Simulation summary

Crystal; Symmetry; Functional; Site-resolved spin magnetic moment of Ce [μ_B]
CePO₄; P2₁/c; HSEsol; 0.95